Formula	Symmetry	Case	Theory	Remark	Result
monoclinic In3Ga2AsSb4	Cm	-	DFT-PBEsol	-	average volume per atom 30.8 A^3/atom
MnFe2Ge	Fm-3m	(110) surface, 7.9 Å film	DFT-HSE06	doubtful	work function 4.42 eV
hexagonal SrRh2	P63/mmc	-	DFT-r2SCAN	-	average volume per atom 18.9 A^3/atom
MgAg2GeSe4	I-4	(100) surface, 14.8 Å film	DFT-r2SCAN	-	surface energy γ 0.50 J/m2
orthorhombic TaW3S2Se6	Pmm2	neutral missing W atom (v_W) (site 2 of 3), supercell size: 24 atoms, reference: pure elements	r²SCAN+rVV10	-	energy of formation 4.42 eV
orthorhombic Cs2Rh2NiS4(1 1 0) slab	Fmmm	5.1 Å thick	DFT-r2SCAN	doubtful	electron affinity (EA) 2.95 eV
monoclinic Au9Cu	P2/m	-	DFT-PBEsol	-	ΔEf 0.00 eV atom⁻¹
Hf2SnS4Se2	P3m1	P substituting for S (site 4 of 4), 1 in 16	r²SCAN+D3(BJ)	doubtful: the moment doesn't fit the electron count, so bands are partly filled on this k-mesh	total spin magnetic moment of the cell 0.750 μ_B; maximum spin magnetic moment on a single atom 0.237 μ_B